DFT results

Formula & Space group & System & Theory & Remark & Electron affinity [eV] & experiment \\
\hline
(100) GeSi5 surface & Imm2 & 3.9 Å thick hydrogen-passivated film & GGA-PBE & - & 2.8 & - \\
(010) orthorhombic zinc monoantimonide surface & - & 3.8 Å thick layer & PBE0@PBE & - & 3.2 & - \\
diaspore (HAlO2) & Pnma & (010)-oriented surface, 4.3 Å thick layer & HSE06@PBE & - & 4.1 & - \\
AlNbO4 (aluminum niobate) & Pbcn & (010)-oriented surface, 11.3 Å thick layer & GGA-PBEsol & - & 4.1 & - \\
(001) alpha-cristobalite silica surface & P41212 & 8.6 Å thick layer & GGA-PBE & - & 4.2 & SiO2 (amorphous): electron affinity = 0.9 eV (300 K, approximate) \\
(11-20) wurtzite zinc sulfide surface & P63mc & 3.8 Å thick layer & PBE+D4 & - & 3.1 & ZnS (phase not stated): electron affinity = 3.9 eV (300 K) \\
Ga3AlAs2P2 & Cm & (010) surface, 9.8 Å film & r2SCAN meta-GGA & - & 4.3 & - \\
(010) HfSnO4 surface & Pnc2 & 9.8 Å thick layer & DFT-LDA & - & 5.6 & - \\
(110) monoclinic gallium oxide surface & - & 12.0 Å thick layer & GGA-PBEsol & doubtful: the cells may differ in a second way, such as a distortion that only some of them made, so their differences needn't come from the stated change & 5.1 & Ga2O3 (C2/m): electron affinity = 4 eV (approximate) \\
Sb2STe2 & R3m & 2D sheet, thickness of 2 layers & r2SCAN+D3(BJ) & doubtful & 5.3 & - \\
(11-20) SiGe surface & P3m1 & 4.0 Å thick hydrogen-passivated film & r2SCAN+SOC & - & 2.9 & - \\
(0001) β-germanium nitride surface & P63/m & 4.7 Å thick layer & HSE06@PBE & - & 5.7 & - \\
(11-20) MgCdSSe surface & P3m1 & 8.3 Å thick layer & r2SCAN meta-GGA & - & 3.7 & - \\
Li4NH (lithium nitride hydride) & I41/a & (110)-oriented surface, 5.1 Å thick layer & LAK & - & 1.6 & - \\
brookite (titanium dioxide) & - & (010)-oriented surface, 9.2 Å thick layer & GGA-PBEsol & - & 5.3 & TiO2 (phase not stated): electron affinity = 4.1 eV (from conduction band minimum versus vacuum) \\
MgCdTe2 & I-42d & (110) surface, 6.9 Å film & PBE0@PBE & - & 3.0 & - \\
In2Ga4SeS5 & - & 2D sheet & HSE06 hybrid DFT & - & 3.7 & - \\
(10-10) 4H-silicon carbide surface & P63mc & 10.7 Å thick hydrogen-passivated film & PBEsol+D3 & - & 2.6 & - \\
MgBe3O4 & Cm & (010) surface, 5.7 Å film & PBE0@PBE & - & 1.3 & - \\
BiSbSeTe2 & R3m & 2D sheet, thickness of 2 layers & PBE+D3(BJ) & doubtful & 4.5 & - \\
(11-20) Si2GeSn surface & P3m1 & 6.1 Å thick hydrogen-passivated film & AM05 & - & 3.0 & - \\
(100) GaAlSb2 surface & P-4m2 & 15.2 Å thick layer & PBE+D3 & - & 4.1 & - \\
(11-20) wurtzite magnesium telluride surface & P63mc & 16.0 Å thick layer & r2SCAN meta-GGA & - & 2.9 & - \\
AlN (aluminum nitride) & - & (11-20)-oriented surface, 7.8 Å thick layer & SCAN & - & 2.7 & AlN (wurtzite, P63mc): electron affinity = 1.9 eV (298 K) \\
WS2 (tungsten disulfide) & - & neutral sulfur-on-tungsten antisite defect in a sheet, 36 atoms/cell & HSEsol & - & 4.8 & - \\
(11-20) PbSiC2 surface & P3m1 & 5.1 Å thick layer & rSCAN & - & 4.4 & - \\
InSb2Se4Br & - & 2D sheet & rev-vdW-DF2 & - & 4.6 & - \\
SnSi2CGe2 & Imm2 & (100) surface, 3.6 Å film & DFT-LDA & - & 4.1 & - \\
HfZrO4 (HZO) & P-421m & (001)-oriented surface, 12.9 Å thick layer & GGA-PBE & - & 2.1 & - \\
(100) CdZn4STe4 surface & Imm2 & 4.3 Å thick layer & GGA-PBE & - & 3.2 & - \\
Mg2SnZnO4 & I4mm & (110) surface, 10.9 Å film & GGA-PBEsol & - & 2.9 & - \\
InN (indium nitride) & - & (10-10)-oriented surface, 6.1 Å thick layer & DFT-LDA & - & 4.8 & InN (P63mc): electron affinity = 5.8 eV \\